With r²SCAN, we obtain for LaYV2O6 in P-3m1 (spins ferromagnetic) a magnetic moment of 0.40 μB per atom. With LDA, we obtain for RuCo3Ni in No. 160 a magnetic moment of 0.98 μB per atom. With PBE, we obtain for SnMoO4 in No. 65 a magnetic moment of 0.32 μB per atom. With r²SCAN, we obtain for Cd3MgCu2O6 in P31m a magnetic moment of 0.17 μB per atom.